orthorhombic Sc₃In₅ [Cmmm] was studied in BEEF-vdW, where its heat of formation equals -0.3 eV atom⁻¹.